Calculated properties

ScAl4Sb3P2 in P1, #1 by HISS (remark: doubtful: it includes the strain energy of another functional's geometry) => energy relative to the composition-weighted average of ScAl4P5 and ScAl4Sb5 in their I-4 forms 44.81 meV atom⁻¹
ScAl4Sb4P in I-4, #82 by HSE (remark: doubtful: it includes the strain energy of another functional's geometry) => energy relative to the composition-weighted average of ScAl4P5 and ScAl4Sb5 in their I-4 forms 37.14 meV atom⁻¹